Simulation summary

TlCrP2O7 (P21/c) was studied in r2SCAN+U, where its electron density of states mass equals 7.2 m_e, its effective density of conduction states at 300 K equals 4.8e+20 per cm³, its distance to the next conduction band of its spin equals 0.00 eV, its hole mass equals 19 m_e, its hole density of states mass equals 15 m_e and its effective density of valence states at 300 K equals 1.5e+21 per cm³. Within r²SCAN, Sr2Pd3AgSn4 (P-4m2, #115) is found to have a permittivity at 633 nm (ε1) of -11 and a permittivity at 633 nm (ε2) of 9.0. Within r²SCAN, BaCaZn2In2 (P-3m1, #164) is found to have an interband ε2 (0.5 eV) of 6.9, an interband ε2 (0.75 eV) of 18, an interband ε2 (1 eV) of 32, an interband ε2 (1.25 eV) of 27, an interband ε2 (1.5 eV) of 24 and an interband ε2 (2 eV) of 20. Within r2SCAN+U, V3W2O12 (Pbcn, #60) is found to have a nearest neighbours (V–O) of 1.72 Å and a nearest neighbours (W–O) of 1.89 Å. Na2LiCdF6 (P21/c) was studied in r²SCAN, where its calculated band gap equals 0.1 eV. Na3HfV2Se6 (C2/m, #12) was studied in HSE, where its calculated band gap equals 1.2 eV. Hg2OsCl8 (C2/m, #12) was studied in HSE, where its calculated band gap equals 2.3 eV. Within r²SCAN, MoPd5Ag2 (I4/mmm, #139) is found to have a magnetic moment of 0.0 μB/atom. Gd2GeO5 (Pnma, #62) was studied in r²SCAN, where its electrons per atom (filled shells, Ge 4p) equals 1.0, its band centre from the valence band top (filled shells, Ge 4p) equals -4.17 eV, its electrons per atom (filled shells, O 2p) equals 4.9 and its band centre from the valence band top (filled shells, O 2p) equals -2.13 eV. Within r²SCAN, MgPtGe (F-43m, #216) is found to have a states at Fermi level with spin-orbit coupling of 0.43 per eV per atom. Within r²SCAN, PdPtBi2 (P-3m1, #164) is found to have an interband ε2 (3 eV) of 11 and an interband ε2 (5 eV) of 6.5. CaMn2Al9 (P6/mmm) was studied in r²SCAN, where its formation energy equals -0.2 eV/atom. Cs2NaAu3F12 (R-3, #148) was studied in r²SCAN, where its quadrupole coupling size (Na) equals 1.10 MHz and its highest NQR line (Na) equals 0.548 MHz. Mg2TeSe (I-42d, #122) was studied in r2SCAN+rVV10, where its gap slope with pressure equals 104 meV/GPa, its calculated gap slope with log volume equals -4.62 eV, its calculated least direct gap slope with log volume equals -4.62 eV and its hydrostatic bulk modulus equals 44.4 GPa. InSiS3 (P-31m, #162) was studied in r2SCAN+rVV10, where its hole mass (in the ab plane) equals 2.4 m_e and its hole mass (along c) equals 0.65 m_e. Ra3In2UO9 (P-3m1) was studied in r²SCAN, where its calculated least direct gap equals 1.64 eV and its calculated band gap with spin-orbit coupling equals 1.47 eV.